Calculated properties

Crystal  System  Functional  Remark  Result
regular bond between Si and O near the interface of HfO$_2$/SiO$_2$/Si(110)  1.0 Å into the amorphous SiO2 from interface 1, the upper (110) face of Si against SiO2, total charge 0, reaction: among the atoms of Si-O + H2O, a step that breaks O-H and forms O-H, O-Hf and Si-O  r2SCAN  one path at one site in one model; a more direct path may be much lower; may include a change elsewhere in the stack; only H's modes are counted; not checked against measurements  zero-point energy correction to the forward activation energy, with hydrogen -0.116 eV; change in forward barrier height due to zero-point energy, deuterated -0.082 eV; ZPE correction to the reverse activation energy (H) -0.130 eV; zero-point contribution to the barrier of the back reaction with deuterium -0.092 eV; ZPE correction to ΔE$_{rxn}$ with ordinary hydrogen (protium) 0.014 eV; ΔE$_{ZPE}$ (reaction, D) 0.010 eV
regular hafnium–oxygen bond near the interface of HfO$_2$ on germanium(001)  1.8 Å into the amorphous HfO2 from interface 1, the upper (001) face of Ge against HfO2, total charge 0, reaction: Hf-O + H2 → Hf-H + H-O  r2SCAN  one path at one site in one model; an end point may not be fully relaxed; more than one step, with one saddle converged; only H's modes are counted; not checked against measurements  zero-point energy correction to the forward activation energy, with hydrogen 0.017 eV; change in forward barrier height due to zero-point energy, deuterated 0.012 eV; ZPE correction to the reverse activation energy (H) -0.058 eV; zero-point contribution to the barrier of the back reaction with deuterium -0.041 eV; ZPE correction to ΔE$_{rxn}$ with ordinary hydrogen (protium) 0.074 eV; ΔE$_{ZPE}$ (reaction, D) 0.053 eV
regular Si-O bond near the interface of SiO$_2$ on Si$_{0.5}$Ge$_{0.5}$(001) strained to Si  0.6 Å into the Si0.5Ge0.5 from interface 1, total charge 0, reaction: Si-O + NH3 → Si-NH2 + H-O  r2SCAN  one path at one site in one model; the bonds that change differ from those named; more than one step, with one saddle converged; only H's modes are counted; not checked against measurements  zero-point energy correction to the forward activation energy, with hydrogen -0.161 eV; change in forward barrier height due to zero-point energy, deuterated -0.114 eV; ZPE correction to the reverse activation energy (H) -0.123 eV; zero-point contribution to the barrier of the back reaction with deuterium -0.087 eV; ZPE correction to ΔE$_{rxn}$ with ordinary hydrogen (protium) -0.038 eV; ΔE$_{ZPE}$ (reaction, D) -0.027 eV
bond-breaking step MoCl$_4$* → MoCl$_3$* + chlorine adatom on molybdenum (110) with a preadsorbed C$_2$H$_5$ density of 3.6 nm⁻²  surface cell area 1.12 nm²  rev-vdW-DF2  further bonds break past the saddle  ZPE correction to E$_a$,fwd -0.03 eV
threefold-coordinated Ge atom with one dangling bond and three Ge neighbours, near the interface between Al$_2$O$_3$ and Ge(001)  0.6 Å into the Ge from interface 2, the lower (001) face of Ge against Al2O3, total charge -1, reaction: Ge-H + H in a bond of the channel → bare Ge + H2  r2SCAN  one path at one site in one model; the bonds that change differ from those named; the products have a lower arrangement; only H's modes are counted; not checked against measurements  zero-point energy correction to the forward activation energy, with hydrogen -0.110 eV; change in forward barrier height due to zero-point energy, deuterated -0.078 eV; ZPE correction to the reverse activation energy (H) -0.080 eV; zero-point contribution to the barrier of the back reaction with deuterium -0.057 eV; ZPE correction to ΔE$_{rxn}$ with ordinary hydrogen (protium) -0.030 eV; ΔE$_{ZPE}$ (reaction, D) -0.021 eV
a regular Al-O bond near the interface of Al2O3 on 4H-SiC(0001)  1.3 Å into the amorphous Al2O3 from interface 1, the Si face, (0001), of 4H-SiC against Al2O3, total charge 0, reaction: Al-O + H2O → Al-OH + H-O  r2SCAN  one path at one site in one model; an end point may not be fully relaxed; r2SCAN's zero-point terms may not suit the hybrids; only H's modes are counted, with one too many at the saddle; not checked against measurements  zero-point energy correction to the forward activation energy, with hydrogen -0.018 eV; change in forward barrier height due to zero-point energy, deuterated -0.013 eV; ZPE correction to the reverse activation energy (H) -0.017 eV; zero-point contribution to the barrier of the back reaction with deuterium -0.012 eV; ZPE correction to ΔE$_{rxn}$ with ordinary hydrogen (protium) -0.001 eV; ΔE$_{ZPE}$ (reaction, D) -0.001 eV
O vacancy near the interface of the (001) face of monoclinic HfO$_2$ on amorphous SiO$_2$  0.6 Å into the amorphous SiO2 from interface 2, total charge +1, reaction: H in the O vacancy → the vacancy + H on a nearby anion  r2SCAN  one path at one site in one model; the end is hardly a minimum; the products have a lower arrangement; only H's modes are counted, with one too many at the saddle; not checked against measurements  zero-point energy correction to the forward activation energy, with hydrogen 0.036 eV; change in forward barrier height due to zero-point energy, deuterated 0.026 eV; ZPE correction to the reverse activation energy (H) -0.022 eV; zero-point contribution to the barrier of the back reaction with deuterium -0.015 eV; ZPE correction to ΔE$_{rxn}$ with ordinary hydrogen (protium) 0.058 eV; ΔE$_{ZPE}$ (reaction, D) 0.041 eV
a regular Si-Ge bond near the interface of SiO2 on Ge(001)  0.2 Å into the amorphous SiO2 from interface 2, total charge 0, reaction: Si-Ge + HF → Si-F + H-Ge  r2SCAN  one path at one site in one model; an end point may not be fully relaxed; the path dips below its start; only H's modes are counted; not checked against measurements  zero-point energy correction to the forward activation energy, with hydrogen -0.141 eV; change in forward barrier height due to zero-point energy, deuterated -0.099 eV; ZPE correction to the reverse activation energy (H) -0.072 eV; zero-point contribution to the barrier of the back reaction with deuterium -0.051 eV; ZPE correction to ΔE$_{rxn}$ with ordinary hydrogen (protium) -0.068 eV; ΔE$_{ZPE}$ (reaction, D) -0.048 eV
Si dangling bond backed by two O and one Si near the SiO$_2$/Si(111) interface  1.4 Å into the amorphous SiO2 from interface 1, total charge 0, reaction: Si-H → bare Si + H in a nearby bond  r2SCAN  one path at one site in one model; the end is hardly a minimum; the products have a lower arrangement; only H's modes are counted, with one too many at the saddle; the same calculation in HSE06 missed its lab check  zero-point energy correction to the forward activation energy, with hydrogen -0.038 eV; change in forward barrier height due to zero-point energy, deuterated -0.027 eV; ZPE correction to the reverse activation energy (H) -0.003 eV; zero-point contribution to the barrier of the back reaction with deuterium -0.002 eV; ZPE correction to ΔE$_{rxn}$ with ordinary hydrogen (protium) -0.036 eV; ΔE$_{ZPE}$ (reaction, D) -0.025 eV
a regular O atom near the interface of nitrided SiO2 on the polar faces of 4H-SiC  0.6 Å into the amorphous SiO2 from interface 2, the C face, (000-1), of 4H-SiC against nitrided SiO2, total charge +1, reaction: H in a bond of the channel → H on the interface's O  r2SCAN  one path at one site in one model; only H's modes are counted; not checked against measurements  zero-point energy correction to the forward activation energy, with hydrogen -0.097 eV; change in forward barrier height due to zero-point energy, deuterated -0.068 eV; ZPE correction to the reverse activation energy (H) -0.140 eV; zero-point contribution to the barrier of the back reaction with deuterium -0.099 eV; ZPE correction to ΔE$_{rxn}$ with ordinary hydrogen (protium) 0.043 eV; ΔE$_{ZPE}$ (reaction, D) 0.031 eV
Ga dangling bond back-bonded to three N atoms near the interface of SiO$_2$ on the polar faces of GaN  0.7 Å into the GaN from interface 1, the Ga face, (0001), of GaN against SiO2, total charge 0, reaction: among the atoms of Ga-F + H2O, a step that breaks Ga-O, Ga-F and O-H and forms Ga-O, Ga-O and F-H  r2SCAN  one path at one site in one model; a more direct path may be much lower; an end point may not be fully relaxed; may include a change elsewhere in the stack; the path dips below its end; only H's modes are counted, with one too many at the saddle; not checked against measurements  zero-point energy correction to the forward activation energy, with hydrogen -0.063 eV; change in forward barrier height due to zero-point energy, deuterated -0.044 eV; ZPE correction to the reverse activation energy (H) -0.004 eV; zero-point contribution to the barrier of the back reaction with deuterium -0.003 eV; ZPE correction to ΔE$_{rxn}$ with ordinary hydrogen (protium) -0.059 eV; ΔE$_{ZPE}$ (reaction, D) -0.042 eV
near-interface As dangling-bond trap with Al, Ga and In back bonds (one of each) for Al$_2$O$_3$ on As-terminated In$_{0.5}$Ga$_{0.5}$As(001)  1.0 Å into the In0.5Ga0.5As from interface 2, the lower As-terminated (001) face of In0.5Ga0.5As against Al2O3, total charge 0, reaction: As-H → bare As + H on a nearby anion  r2SCAN  one path at one site in one model; may include a change elsewhere in the stack; more than one step, with one saddle converged; only H's modes are counted; not checked against measurements  zero-point energy correction to the forward activation energy, with hydrogen -0.082 eV; change in forward barrier height due to zero-point energy, deuterated -0.058 eV; ZPE correction to the reverse activation energy (H) -0.174 eV; zero-point contribution to the barrier of the back reaction with deuterium -0.123 eV; ZPE correction to ΔE$_{rxn}$ with ordinary hydrogen (protium) 0.092 eV; ΔE$_{ZPE}$ (reaction, D) 0.065 eV
an N dangling bond (backed by three Ga) near the interface of HfO2 on GaN(0001)  1.2 Å into the GaN from interface 2, the N face, (000-1), of GaN against HfO2, total charge 0, reaction: N-H → bare N + H on a nearby anion  r2SCAN  one path at one site in one model; only H's modes are counted; not checked against measurements  zero-point energy correction to the forward activation energy, with hydrogen -0.161 eV; change in forward barrier height due to zero-point energy, deuterated -0.114 eV; ZPE correction to the reverse activation energy (H) -0.143 eV; zero-point contribution to the barrier of the back reaction with deuterium -0.101 eV; ZPE correction to ΔE$_{rxn}$ with ordinary hydrogen (protium) -0.018 eV; ΔE$_{ZPE}$ (reaction, D) -0.013 eV
three-coordinated Si defect (2 × Si, 1 × O neighbors) near the interface of Si(001) with HfO$_2$  0.6 Å into the Si from interface 2, the lower (001) face of Si against HfO2, total charge 0, reaction: Si-H + H2O → Si-OH + H2  r2SCAN  one path at one site in one model; only H's modes are counted; not checked against measurements  zero-point energy correction to the forward activation energy, with hydrogen -0.121 eV; change in forward barrier height due to zero-point energy, deuterated -0.086 eV; ZPE correction to the reverse activation energy (H) 0.016 eV; zero-point contribution to the barrier of the back reaction with deuterium 0.011 eV; ZPE correction to ΔE$_{rxn}$ with ordinary hydrogen (protium) -0.137 eV; ΔE$_{ZPE}$ (reaction, D) -0.097 eV
Si• with Ge, O and Si back bonds near the interface of HfO$_2$/SiO$_2$ on Si$_{0.75}$Ge$_{0.25}$(001) coherently strained to Si  0.6 Å into the Si0.75Ge0.25 from interface 1, the upper (001) face of Si0.75Ge0.25 against SiO2, total charge 0, reaction: Si-H + H2S → Si-SH + H2  r2SCAN  one path at one site in one model; an end point may not be fully relaxed; the reactants have a lower arrangement; the products have a lower arrangement; only H's modes are counted; not checked against measurements  zero-point energy correction to the forward activation energy, with hydrogen -0.075 eV; change in forward barrier height due to zero-point energy, deuterated -0.053 eV; ZPE correction to the reverse activation energy (H) 0.015 eV; zero-point contribution to the barrier of the back reaction with deuterium 0.010 eV; ZPE correction to ΔE$_{rxn}$ with ordinary hydrogen (protium) -0.089 eV; ΔE$_{ZPE}$ (reaction, D) -0.063 eV